DFT results

When MgInB$_4$ (P6/mmm) is calculated with PET-MAD-S 1.6 (machine-learned potential) (remark: doubtful: it relaxed to a cell whose proportions differ from the given one's by over 8%), the formation energy is 0.14 eV per atom.
We ran GW (G0W0 from r2SCAN) on AlAsSSe$_3$ (P1) (+1.6% uniaxial strain along [010], other dimensions held) and found that its computed band gap is 2.51 eV.
When Sn$_2$Pb$_2$GeSTe$_4$ (Imm2) is calculated with r²SCAN, the lattice constant a is 4.431 Å, the lattice constant b is 22.08 Å, the lattice constant c is 6.475 Å, the density is 6.642 g/cm³, the mean distance to the nearest neighbour is 2.895 Å and the shortest distance from Te to its first shell of neighbours is 3.001 Å.
When C6H8Cl2N2Pd (P2/c) (+2% biaxial strain in the (010) plane, other dimensions held) is calculated with rVV10, the electron effective mass is 1.70 electron masses.
When Bi2Sb2STe5 (P2/m) (+0.5% biaxial strain in the (001) plane) is calculated with B1WC, the computed band gap is 0.59 eV.
When SnBi$_4$S$_7$ (Cm) (-3% uniaxial strain along [100]) is calculated with PBEsol, the volume is 24.7 Å³ per atom.
We ran r²SCAN on In$_4$GaPSb$_4$ (R3m) and found that its lattice constant a is 4.498 Å, its lattice constant c is 55.18 Å, its density is 5.394 g/cm³ and its mean distance to the nearest neighbour is 2.720 Å.
When Sn6NO (R-3) (on the lattice of V6NO) is calculated with PET-OMat-S (machine-learned potential), the shear modulus (Hill average) is 32.14 GPa, the Young's modulus (Hill average) is 94.03 GPa, the elastic constant C11 is 491.8 GPa, the elastic constant C12 is 396.4 GPa, the elastic constant C13 is 399.4 GPa and the elastic constant C33 is 433.3 GPa.
When TiPtNiCd (I-4m2) is calculated with r²SCAN, the volume is 15.0 Å³ per atom.
We ran r²SCAN on CaScIrPt (Amm2) (remark: doubtful: it relaxed to a cell whose proportions differ from the given one's by over 8%) and found that its density of states within about 0.2 eV of the Fermi level is 0.269 states/eV per atom and its mean Fermi velocity is 4.639 10⁵ m/s.
When Nb2Rh2In (I4/mmm) is calculated with MACE-MPA-0 (machine-learned potential) (remark: without LO-TO splitting), the highest zone-center phonon is 205 cm⁻¹.
We ran PBEsol on α-WB (I41/amd) (+1% biaxial strain in the (110) plane) and found that its density of states within about 0.2 eV of the Fermi level is 0.305 states/eV per atom, its energy relative to the unstrained cell is 4.671 meV/atom and its mean in-plane stress, positive in tension is 7.298 GPa.